- AlN in F-43m, in shear on (111) along [-1-12], other stresses relaxed: DFT (r2SCAN) bond distance r_Al–N (bond with the largest elongation, shear strain 0%) 1.891 angstrom, bond distance r_Al–N (bond with the largest elongation, shear strain 1.4%) 1.891 angstrom, bond distance r_Al–N (bond with the largest elongation, shear strain 3.5%) 1.892 angstrom, bond distance r_Al–N (bond with the largest elongation, shear strain 7%) 1.894 angstrom, bond distance r_Al–N (bond with the largest elongation, shear strain 10.5%) 1.899 angstrom, bond distance r_Al–N (bond with the largest elongation, shear strain 14%) 1.906 angstrom